Q: What does r2SCAN ΔSCF on r2SCAN+rVV10 geometries give for a surface Ru atom (bonded to 6 Al and 4 Ru, and to Cl of the adsorbate; level with the adsorbate-free surface's top heavy atom; one of 2 alike) beside reacted SOCl2 (split into OS (on Al and Ru) and 2 × Cl (on Al and Ru)) on bare RuAl(110) surface (adsorbed at a surface density of 1.00 × 10¹⁴ per cm²) (remark: its lab check passed, but had no case like this; other products may be lower)?
A: The core-level Ru 3d5/2 binding-energy shift (relative to the substrate's own line) is -0.03 eV, the initial-state part of the Ru 3d5/2 shift (relative to the substrate's own line) is 0.08 eV and the final-state (screening) part of the Ru 3d5/2 shift (relative to the substrate's own line) is -0.11 eV.